## polar orthorhombic (Pca21) Hf0.5Zr0.5O2 with Ti on 6.25% of the cation sites, (001) film, -2% biaxial strain, Hf15Zr15Ti2O64 SQS cell, homogeneous polarization switching via Pbcm with O crossing the cation planes
r²SCAN results
remark: not checked against measurements
switching barrier: 129.7 meV per formula unit
energy of the reversed state relative to the start, with the dopants left in place: 0.5 meV per formula unit
spontaneous polarization (half the charge switched along c): 66.7 μC/cm²

## wurtzite GaN with 25% Mg and 25% Zr on the cation sublattice, zero stress, single Ga24Mg12Zr12N48 SQS, homogeneous polarization switching via the nonpolar h-BN-like phase
HSE06 on r2SCAN+rVV10 geometries results
remark: not checked against measurements
switching barrier: 123.5 meV per formula unit

## polar orthorhombic (Pca21) HfO2 with Si on 3.12% of the cation sites and uncompensated vacancies on 3.12% of the O sites, stress-free, one quasi-random Hf31SiO62 cell, uniform polarization reversal with oxygen crossing the cation planes, through Pbcm
r2SCAN+rVV10 results
remark: not checked against measurements
switching barrier: 163.3 meV per formula unit
energy of the reversed state relative to the start, with the dopants left in place: 13.2 meV per formula unit
spontaneous polarization (half the charge switched along c): 72.2 μC/cm²

## ZnO (wurtzite), Mg content 33.3% of cation sites, σ = 0, Zn32Mg16O48 SQS (one configuration), lowest path found for P reversal of 48 f.u., no constraint on the path
HSE06 on r2SCAN+rVV10 geometries results
remark: not checked against measurements; its saddle is one of uniform reversal
switching barrier: 70.0 meV per formula unit

## polar Pca2₁ ZrO2 containing Gd on 6.25% of cation sites together with compensating O-site vacancies on 1.56% of O sites, (001) film, -1% biaxial strain, Zr30Gd2O63 SQS cell, homogeneous polarization switching via Pbcm with O crossing the cation planes
r2SCAN+rVV10 results
remark: not checked against measurements
switching barrier: 143.4 meV per formula unit
energy of the reversed state relative to the start, with the dopants left in place: 17.0 meV per formula unit
spontaneous polarization (half the charge switched along c): 67.8 μC/cm²

## wurtzite AlN with 4.17% Mg and 4.17% Zr on the cation sublattice, σ = 0, Al44Mg2Zr2N48 SQS (one configuration), lowest path found for P reversal of 48 f.u., no constraint on the path
PBEsol results
remark: not checked against measurements
switching barrier: 84.2 meV per formula unit

## polar Pca2₁ Hf0.5Zr0.5O2 containing Pb on 6.25% of cation sites together with compensating O-site vacancies on 3.12% of O sites, stress-free cell, one SQS of composition Hf15Zr15Pb2O62, uniform +P to -P reversal, polar ↔ spacer layers
PBEsol results
remark: not checked against measurements
switching barrier: 65.7 meV per formula unit
energy of the reversed state relative to the start, with the dopants left in place: 54.2 meV per formula unit
spontaneous polarization (half the charge switched along c): 44.9 μC/cm²

## polar Pca2₁ ZrO2 containing Sr on 3.12% of cation sites together with compensating O-site vacancies on 1.56% of O sites, ε = -2% (biaxial), (001) film, Zr31SrO63 SQS supercell, uniform P reversal along the tetragonal-mediated path
r²SCAN results
remark: not checked against measurements
switching barrier: 40.3 meV per formula unit
energy of the reversed state relative to the start, with the dopants left in place: 30.7 meV per formula unit
spontaneous polarization (half the charge switched along c): 51.7 μC/cm²

## wurtzite AlN with 4.17% Zn and 4.17% Si on the cation sublattice, zero stress, single Al44Zn2Si2N48 SQS, homogeneous polarization switching via the nonpolar h-BN-like phase
LDA results
remark: not checked against measurements
switching barrier: 218.0 meV per formula unit
energy of the reversed state relative to the start, with the dopants left in place: 0.7 meV per formula unit
spontaneous polarization (half the charge switched along c): 137.1 μC/cm²

## wurtzite AlN with 8.33% Mg and 8.33% Si on the cation sublattice, zero stress, single Al40Mg4Si4N48 SQS, homogeneous polarization switching via the nonpolar h-BN-like phase
LDA results
remark: not checked against measurements
switching barrier: 185.3 meV per formula unit
energy of the reversed state relative to the start, with the dopants left in place: 2.0 meV per formula unit
spontaneous polarization (half the charge switched along c): 136.2 μC/cm²

## ZnO (wurtzite), Mg content 16.7% of cation sites, (0001) epitaxial film, -1% biaxial strain, alloy modeled by one Zn40Mg8O48 SQS, polarization reversal of 48 formula units along the lowest path found without constraints
r2SCAN+rVV10 results
remark: not checked against measurements
switching barrier: 67.7 meV per formula unit

## wurtzite GaN with 4.17% Mg and 4.17% Hf on the cation sublattice, σ = 0, Ga44Mg2Hf2N48 SQS (one configuration), lowest path found for P reversal of 48 f.u., no constraint on the path
r²SCAN results
remark: not checked against measurements
switching barrier: 108.2 meV per formula unit

## wurtzite GaN with Zn on 4.17% of the cation sites and Si on 4.17% of the cation sites, stress-free, one quasi-random Ga44Zn2Si2N48 cell, lowest unconstrained path found for polarization reversal in 48 formula units
r²SCAN results
remark: not checked against measurements
switching barrier: 114.7 meV per formula unit

## polar Pca2₁ ZrO2 containing Ca on 3.12% of cation sites together with compensating O-site vacancies on 1.56% of O sites, ε = 0% (biaxial), (111) film, Zr31CaO63 SQS supercell, uniform P reversal, spacer and polar layers trading places
PBEsol results
remark: not checked against measurements
switching barrier: 41.5 meV per formula unit
energy of the reversed state relative to the start, with the dopants left in place: 18.8 meV per formula unit
spontaneous polarization (half the charge switched along c): 49.8 μC/cm²

## wurtzite AlN with 16.7% Mg and 16.7% Hf on the cation sublattice, zero stress, single Al32Mg8Hf8N48 SQS, homogeneous polarization switching via the nonpolar h-BN-like phase
PBEsol results
remark: not checked against measurements
switching barrier: 75.2 meV per formula unit
energy of the reversed state relative to the start, with the dopants left in place: -6.2 meV per formula unit
spontaneous polarization (half the charge switched along c): 115.2 μC/cm²

## polar Pca2₁ HfO2 containing Co on 6.25% of cation sites together with compensating O-site vacancies on 3.12% of O sites, σ = 0, Hf30Co2O62 SQS (one configuration), lowest path found for P reversal of 32 f.u., no constraint on the path
LDA results
remark: not checked against measurements
switching barrier: 31.8 meV per formula unit

## polar Pca2₁ Hf0.5Zr0.5O2 containing Sc on 6.25% of cation sites together with compensating O-site vacancies on 1.56% of O sites, ε = -1% (biaxial), (111) film, Hf15Zr15Sc2O63 SQS supercell, uniform P reversal, spacer and polar layers trading places
LDA results
remark: not checked against measurements
switching barrier: 49.8 meV per formula unit
energy of the reversed state relative to the start, with the dopants left in place: 17.6 meV per formula unit
spontaneous polarization (half the charge switched along c): 54.7 μC/cm²

## polar Pca2₁ Hf0.5Zr0.5O2 containing Gd on 6.25% of cation sites together with compensating O-site vacancies on 1.56% of O sites, σ = 0, Hf15Zr15Gd2O63 SQS (one configuration), lowest path found for P reversal of 32 f.u., no constraint on the path
PBEsol results
remark: not checked against measurements
switching barrier: 39.6 meV per formula unit

## wurtzite Ga0.75Sc0.25N with Al on 8.33% of the cation sites, stress-free, one quasi-random Ga32Sc12Al4N48 cell, uniform polarization reversal through the layered hexagonal structure
r2SCAN+rVV10 results
remark: not checked against measurements
switching barrier: 253.9 meV per formula unit
energy of the reversed state relative to the start, with the dopants left in place: 0.5 meV per formula unit

## GaN (wurtzite), B content 8.33% of cation sites, (0001) epitaxial film, +1% biaxial strain, alloy modeled by one Ga44B4N48 SQS, polarization reversal of 48 formula units along the lowest path found without constraints
r²SCAN results
remark: not checked against measurements
switching barrier: 106.9 meV per formula unit

## P6_3mc GaN, (0001) film, biaxial strain ε = -3%, lowest-lying unconstrained +P to −P path found, 48 f.u.
LDA results
remark: not checked against measurements
switching barrier: 149.0 meV per formula unit

## wurtzite AlN with Be on 2.08% of the cation sites and O on 2.08% of the anion sites, stress-free, one quasi-random Al47BeN47O cell, lowest unconstrained path found for polarization reversal in 48 formula units
HSE06 on r2SCAN+rVV10 geometries results
remark: not checked against measurements
switching barrier: 88.2 meV per formula unit

## Ce-doped Pca21 ZrO2, 6.25% of cation sites, with (010)-layered dopants occupying adjacent cation planes in sequence, stress: 0, cell: Zr30Ce2O64, polarization reversal path: lowest found without constraints, formula units switched: 32
LDA results
remark: not checked against measurements; its saddle is one of uniform reversal
switching barrier: 24.1 meV per formula unit

## polar orthorhombic (Pca21) HfO2 with Ti on 6.25% of the cation sites, (001) film at -1% biaxial strain, one quasi-random Hf30Ti2O64 cell, lowest unconstrained path found for polarization reversal in 32 formula units
PBEsol results
remark: not checked against measurements
switching barrier: 30.1 meV per formula unit